A surface O atom (bonded to Si, and to Si of the adsorbate; 0.4 Å below the adsorbate-free surface's top heavy atom) beside the adsorbed product of the step O-H* + SiMe3(NC4H8) → O-SiMe2(NC4H8)* + CH4 on amorphous SiO2 with 4.1 OH per nm² (coverage 0.69 per nm²) was studied in r²SCAN+rVV10 (remark: one small patch, and a learned potential made the glass; the surface is metastable, as it has a lower form; the product may have lower forms), where its internuclear distance of the oxygen-silicon bond equals 1.60 Å and its O–Si bond length to the adsorbate equals 1.64 Å.